Calculated properties

* an isolated pair of neutral Be and F atoms, lowest electronic state found, spin-unrestricted: scalar-relativistic r2SCAN expectation value of S² (0.25 Å apart) 0.75, expectation value of S² (0.3 Å apart) 0.75, expectation value of S² (0.35 Å apart) 0.75, expectation value of S² (0.4 Å apart) 0.75, expectation value of S² (0.45 Å apart) 0.75, expectation value of S² (0.5 Å apart) 0.75
* Cs + Hf system (two neutral atoms in free space), lowest electronic state found, unrestricted calculation: scalar-relativistic r2SCAN expectation value of S² (0.9 Å apart) 0.76, expectation value of S² (1 Å apart) 0.76, expectation value of S² (1.1 Å apart) 0.76, expectation value of S² (1.2 Å apart) 0.77, expectation value of S² (1.3 Å apart) 3.77, expectation value of S² (1.4 Å apart) 8.77
* Sc + Zr system (two neutral atoms in free space), lowest electronic state found, unrestricted calculation: scalar-relativistic r2SCAN expectation value of S² (0.6 Å apart) 0.76, expectation value of S² (0.7 Å apart) 0.76, expectation value of S² (0.8 Å apart) 0.76, expectation value of S² (0.9 Å apart) 0.75, expectation value of S² (1 Å apart) 3.76, expectation value of S² (1.1 Å apart) 3.76
* Na + Al system (two neutral atoms in free space), lowest electronic state found, unrestricted calculation: scalar-relativistic r2SCAN expectation value of S² (1.4 Å apart) 2.04, expectation value of S² (1.5 Å apart) 2.04, expectation value of S² (1.6 Å apart) 2.04, expectation value of S² (1.8 Å apart) 2.03, expectation value of S² (2 Å apart) 2.01, expectation value of S² (2.2 Å apart) 2.01
* isolated system of two neutral tin atoms, lowest electronic state found, unrestricted calculation: scalar-relativistic r2SCAN expectation value of S² (0.8 Å apart) 2.01, expectation value of S² (0.9 Å apart) 0.59, expectation value of S² (1 Å apart) 0.00, expectation value of S² (1.1 Å apart) 0.00, expectation value of S² (1.2 Å apart) 0.00, expectation value of S² (1.3 Å apart) 0.00
* an isolated pair of neutral Ga and Ag atoms, lowest electronic state found, spin-unrestricted: scalar-relativistic r2SCAN expectation value of S² (0.7 Å apart) 2.01, expectation value of S² (0.8 Å apart) 2.01, expectation value of S² (0.9 Å apart) 2.02, expectation value of S² (1 Å apart) 2.05, expectation value of S² (1.1 Å apart) 2.01, expectation value of S² (1.2 Å apart) 2.01
* an isolated pair of neutral V and Re atoms, lowest electronic state found, spin-unrestricted: scalar-relativistic r2SCAN expectation value of S² (1.3 Å apart) 0.00, expectation value of S² (1.4 Å apart) 0.00, expectation value of S² (1.5 Å apart) 0.00, expectation value of S² (1.6 Å apart) 0.00, expectation value of S² (1.8 Å apart) 0.98
* Tc + Ag system (two neutral atoms in free space), lowest electronic state found, unrestricted calculation: scalar-relativistic r2SCAN expectation value of S² (0.8 Å apart) 2.04, expectation value of S² (0.9 Å apart) 2.03, expectation value of S² (1 Å apart) 2.02, expectation value of S² (1.1 Å apart) 2.02, expectation value of S² (1.2 Å apart) 2.05, expectation value of S² (1.3 Å apart) 2.08